Computed values

r2SCAN+rVV10 run on (101)-oriented alpha-cristobalite SiO₂ with 4.9 Q3 Si-OH surface sites per nm², band of the antisymmetric N-C stretch of CH3 bonded to N (mixed with the rock of CH3 bonded to N; the lower in wavenumber of 2 such; one mode per cell) at the reacting site after the step O-H* + SiMe2(NMe2)2 → O-SiMe(NMe2)2* + CH4, 1.6 nm² per periodic cell (remark: such values missed their lab check in r2SCAN+rVV10; the product may have lower forms) finished: harmonic wavenumber = 1158 cm-1
HSE06 run on baddeleyite-type HfO₂, complex formed by a substitutional S impurity at the O site and a substitutional Sn impurity at the Hf site, charge +1, spin 1/2, on the O site with 3 Hf at a mean 2.08 Å, about C1 symmetry, nucleus: O with 3 Hf at 2.08 to 2.14 Å, 2.97 Å from the atom with the most spin (remark: this charge is never the stable one) finished: isotropic ¹⁷O hyperfine coupling a = -7.00 MHz, axial ¹⁷O hyperfine coupling b (A∥ = a + 2b) = -4.67 MHz, quadrupole coupling eQVzz/h of ¹⁷O = 1.93 MHz, field-gradient asymmetry η = 0.52, net spin on the atom (in its Voronoi cell) = 0.030 electrons, net s spin on the atom (in its PAW sphere) = 0.001 electrons